{"formula": "LiOH·H₂O", "sg": "C2/m", "case": "conduction electrons", "xc": "HSE06+SOC", "Seebeck coefficient at 600 K (doping 1e+18 per cm³) [μV/K]": -509, "Seebeck coefficient at 600 K (doping 1e+19 per cm³) [μV/K]": -313, "Seebeck coefficient at 600 K (doping 1e+20 per cm³) [μV/K]": -135}
{"formula": "NO₆TeY", "sg": "Cmce", "case": "conduction electrons", "xc": "HSE06+SOC", "remark": "The electrons are so heavy that they may hop rather than move in bands, which the calculation assumes", "Seebeck coefficient at 600 K (doping 1e+18 per cm³) [μV/K]": -791, "Seebeck coefficient at 600 K (doping 1e+19 per cm³) [μV/K]": -592, "Seebeck coefficient at 600 K (doping 1e+20 per cm³) [μV/K]": -394, "Seebeck coefficient at 600 K (doping 1e+21 per cm³) [μV/K]": -194}